crystal & symmetry & case & functional & DOS within ~0.2 eV of E_F [states/eV per atom] \\
\hline
Ti4Mo3 & C2/m & (100) surface, 9.5 Å film & DFT-PBEsol & 1.301 \\